Pd8NbTi in P4/m
functional: optPBE-vdW
calculated band gap: 0.0 eV

PtVSSe3 in P3m1, lattice parameters set to TaPtSSe3 values
functional: DFT (LDA)
calculated band gap: 0.0 eV

AlCsSe2 in C2/c
functional: DFT (PBEsol)
calculated band gap: 2.8 eV

Cd2SnSSe2 in P-3m1, on the lattice of Pb2SnSSe2
functional: hybrid DFT (HSE06)
calculated band gap: 0.6 eV